Computed values

gas-phase reaction BCl3(OMe2) → BCl3 + Me2O by ωB97M-V//PBE0-D3(BJ) (remark: this method missed its lab check) => BDE_298 54.9 kJ/mol, Gibbs free energy of reaction at 298 K and 1 bar 7 kJ/mol, Gibbs free energy of reaction at 500 K and 1 bar -26 kJ/mol, Gibbs free energy of reaction at 700 K and 1 bar -58 kJ/mol